Computed values

TiWS₃Se (#156) was studied in rVV10, where its lowest optical phonon at the zone centre (negative if imaginary) equals 15.42 cm⁻¹.

Within PBEsol, TiNi2Pt (P4/mmm) is found to have a lowest optical phonon at the zone centre (negative if imaginary) of 148.8 cm⁻¹.